surface step Ni(PF3)4(ads) → Ni(PF3)3(ads) + PF3(ads) on Ni/Si-terminated NiSi(111) with a preadsorbed PF3 coverage of 1.9 nm⁻², 1.54 nm² cell | RPBE//rev-vdW-DF2 (remark: the clean surface was searched harder than the layer) | change in transition-state energy from the clean surface, with both energies relative to the gas 0.56 eV
reaction Co(iPr-dad)2* → Co(CH3CH(CH3)NCHCNCH(CH3)CH3)(iPr-dad)* + H* on Si-terminated CoSi2(111) precovered with 16.1 Si per nm², 1.49 nm² cell, iPr-dad: 1,4-diisopropyl-1,4-diazabutadiene | r²SCAN+rVV10//rev-vdW-DF2 (remark: the same calculation in rev-vdW-DF2 missed its lab check on clean surfaces' barriers; the barrier may be too high, as the path starts above the reactants' lowest state; it binds differently on the clean surface) | change in transition-state energy from the clean surface, with both energies relative to the gas 0.22 eV
reaction Ti(N(CH3)2)2Cl2* → Ti(CH3NCH2)(N(CH3)2)Cl2* + H* on Si-terminated C54-TiSi2(111) precovered with 8.8 Cl per nm², 1.36 nm² cell | rev-vdW-DF2 (remark: this method missed its lab check on clean surfaces' barriers; the barrier may be too high, as the path starts above the reactants' lowest state; the surface itself rearranges; counts from the reactant's rearranged layer; the top may be too high, as its layer is in a higher form than the reactant's; the search may have missed a lower arrangement of the layer; may include a further rebuilding of the surface; it binds differently on the clean surface) | change in transition-state energy from the clean surface, with both energies relative to the gas 1.42 eV
ALD surface step NH3* + Cl* → NH2* + HCl* on Mo(321) with 7.2 nm⁻² of preadsorbed Cl, 1.11 nm² cell | r²SCAN+rVV10//rev-vdW-DF2 (remark: the same calculation in rev-vdW-DF2 missed its lab check on clean surfaces' barriers; the barrier may be too high, as the path starts above the reactants' lowest state; the layer rearranges into a higher form than its reference, and a lower one may exist; it binds differently on the clean surface) | change in transition-state energy from the clean surface, with both energies relative to the gas 0.48 eV
CH3CH2I* → CH2CH2I* + H* on Rh(111) with 2.5 nm⁻² of preadsorbed N,N'-dimethylacetamidinate, 1.57 nm² cell, Me-amd: N,N'-dimethylacetamidinate | RPBE//rev-vdW-DF2 (remark: a reactant or product has no intact minimum; the clean surface's cell may differ in width) | change in transition-state energy from the clean surface, with both energies relative to the gas 1.57 eV
reaction Ru(cymene)(chd)* → Ru(cyclo[C(CH(CH3)2)CHCHC(CH2)CHCH])(chd)* + H* on Ru(0001) precovered with 7.5 O per nm², 1.59 nm² cell, chd: 1,3-cyclohexadiene, cymene: p-cymene | rev-vdW-DF2 (remark: this method missed its lab check on clean surfaces' barriers; it binds differently on the clean surface) | change in transition-state energy from the clean surface, with both energies relative to the gas 0.85 eV
the reaction SiH2Cl2* → SiH2Cl* + Cl* on Si-terminated NbSi2(10-12) precovered with 3.9 N(CH3)2 per nm², 1.53 nm² cell | RPBE//rev-vdW-DF2 (remark: the barrier may be far too high, as the path may not begin at the reactant's lowest pose; the layer rearranges into a higher form than its reference, and a lower one may exist; getting through the layer probably has a higher barrier; the saddle is mainly another motion than the bond's breaking; it binds differently on the clean surface; further bonds break past the saddle) | change in transition-state energy from the clean surface, with both energies relative to the gas 1.29 eV
Ir(CH2CHCH2)3(ads) → Ir(CH2CHCH2)2(CH2CHCH)(ads) + H(ads) on Ir(111) at a CH2CHCH2 precoverage of 1.9 nm⁻², 1.61 nm² cell | optB88-vdW//rev-vdW-DF2 (remark: the same calculation in rev-vdW-DF2 missed its lab check on clean surfaces' barriers; the clean surface was searched harder than the layer; it binds differently on the clean surface) | change in transition-state energy from the clean surface, with both energies relative to the gas 0.75 eV